Simulation summary

Within rVV10, Mn$_3$Sn in #225 (under uniaxial strain of -4.5% in the [001] direction) (remark: not the ground state; doubtful) is found to have an orbital moment m$_{orb}$ of the most strongly magnetic element of 0.021 μB, an energy relative to the unstrained structure of 6.474 meV atom⁻¹ and a uniaxial tensile stress (negative in compression) of -4.203 GPa.
Within r2SCAN, VReFe$_4$ in #216 (remark: doubtful) is found to have an orbital moment m$_{orb}$ of the most strongly magnetic element of 0.061 μB.
Within LDA, L10 iron platinum in #123 is found to have an orbital moment m$_{orb}$ of the most strongly magnetic element of 0.083 μB.
VPt$_3$ in #139 (using the VAg$_3$ cell parameters) was studied in LDA, where its orbital moment m$_{orb}$ of the most strongly magnetic element equals 0.055 μB.
Fe$_2$MnB$_2$ in #127 was studied in LDA, where its orbital moment m$_{orb}$ of the most strongly magnetic element equals 0.034 μB, its polycrystalline Poisson's ratio ν (Hill average) equals 0.312, its polycrystalline longitudinal elastic wave velocity v$_l$ equals 7.686 km s⁻¹, its polycrystalline shear wave velocity equals 4.018 km s⁻¹ and its θ$_D$ from the mean sound velocity equals 667.1 K.
FeB in Cmcm (+1.5% uniaxial strain along [010], other dimensions held) was studied in PBEsol, where its orbital moment m$_{orb}$ of the most strongly magnetic element equals 0.028 μB, its energy relative to the unstrained structure equals 2.613 meV atom⁻¹ and its uniaxial tensile stress (negative in compression) equals 6.794 GPa.
Within r2SCAN, MnFe$_2$Pt in #119 (using the MoFe$_2$Pt cell parameters) (remark: doubtful) is found to have an orbital moment m$_{orb}$ of the most strongly magnetic element of 0.088 μB.
Within PBEsol, B2 CoFe in Pm-3m (+0.8% uniaxial strain along [001]) is found to have an orbital moment m$_{orb}$ of the most strongly magnetic element of 0.055 μB, an energy relative to the unstrained structure of 0.305 meV atom⁻¹ and a uniaxial tensile stress (negative in compression) of 1.333 GPa.
Within LDA, VMnAl$_2$ in #123 ((001)-plane biaxial strain: -1.5%) is found to have an orbital moment m$_{orb}$ of the most strongly magnetic element of 0.033 μB, an energy relative to the unstrained structure of 2.894 meV atom⁻¹ and a mean in-plane stress (negative in compression) of -1.716 GPa.
Nb2Co4Al3 in P-3m1 was studied in r2SCAN (remark: doubtful), where its orbital moment m$_{orb}$ of the most strongly magnetic element equals 0.043 μB.
IrCo$_3$ in #44 was studied in LDA, where its orbital moment m$_{orb}$ of the most strongly magnetic element equals 0.064 μB.
Within PBEsol, MnPdNiGa in I-4m2 (+2% biaxial strain in the (001) plane) is found to have an orbital moment m$_{orb}$ of the most strongly magnetic element of 0.025 μB, an energy relative to the unstrained structure of 5.132 meV atom⁻¹ and a mean in-plane stress (negative in compression) of 2.669 GPa.
Within PBEsol, ScHfIrCo in #216 ((110)-plane biaxial strain: +1%) is found to have an orbital moment m$_{orb}$ of the most strongly magnetic element of 0.046 μB, an energy relative to the unstrained structure of 2.403 meV atom⁻¹ and a mean in-plane stress (negative in compression) of 2.513 GPa.
TiMnCoGa in #216 ((001)-plane biaxial strain: -0.8%) was studied in PBEsol, where its orbital moment m$_{orb}$ of the most strongly magnetic element equals 0.044 μB, its energy relative to the unstrained structure equals 1.493 meV atom⁻¹ and its mean in-plane stress (negative in compression) equals -2.395 GPa.
VAg$_3$ in #139 was studied in PBEsol (remark: not the ground state), where its orbital moment m$_{orb}$ of the most strongly magnetic element equals -0.031 μB.
Within PBEsol, Co$_5$Al in #189 is found to have an orbital moment m$_{orb}$ of the most strongly magnetic element of 0.067 μB, a polycrystalline Poisson's ratio ν (Hill average) of 0.328, a polycrystalline longitudinal elastic wave velocity v$_l$ of 6.232 km s⁻¹, a polycrystalline shear wave velocity of 3.154 km s⁻¹ and a θ$_D$ from the mean sound velocity of 477.7 K.